First-principles data

| Formula | Space group | Case | Method | Remark | Result |
|---|---|---|---|---|---|
| tetragonal ScRhCuSi₂ | I-4m2 | - | SOGGA | - | density of states within about 0.2 eV of the Fermi level 0.635 states/eV per atom |
| rhombohedral Ba₂La₂ZnW₂O₁₂ | R-3 | point defect Ta(W), substitution level 1/4 | r²SCAN+rVV10 | - | net spin moment of the cell 0.996 μB; largest spin moment on one atom 0.143 μB |
| tetragonal CrBO₄(100) | I-4 | 4.6 Å thick | r²SCAN+rVV10 | - | ionization potential 7.17 eV |
| TiMoReS₆ | - | point defect Mo(S)[0] (next to 1 Re and 2 Ti) in a sheet, 27 atoms/cell | HSE06 | doubtful | work function 4.91 eV |
| trigonal PtAgF₆ | P-31c | - | r²SCAN+SOC | - | density of states within about 0.4 eV of the Fermi level 0.688 states/eV per atom |
| tetragonal Ru₂CoCuAl₂(101) | P4/mmm | 8.3 Å thick | r²SCAN+rVV10 | - | density of states within about 0.2 eV of the Fermi level 0.974 states/eV per atom |
| hexagonal ordered Zr₀.₅Ti₀.₅B₂(11-20) | P6/mmm | 7.7 Å thick | HSE12s | - | work function 4.25 eV |
| orthorhombic Ni₂InSn | Pmm2 | - | MGGAC | - | density of states within about 0.4 eV of the Fermi level 0.472 states/eV per atom |